{"compound": "ordered Hg0.5Zn0.5Se0.75Te0.25", "space_group": "P-4m2", "system": "neutral Se-on-Te antisite, supercell size: 32 atoms", "method": "DFT-HSE06", "remark": "doubtful", "calculated widest DOS gap near the Fermi level E_F [eV]": 0.509}